LiUO3 (R3c), (11-20) surface, 10.8 Å film; HSE06; E_vac − E_CBM: 2.78 eV
V9 W1 (No. 11), (010) face, 8.4 Å film; HSE06; density of states N(E) averaged over approximately EF ± 0.2 eV: 0.882 states/eV per atom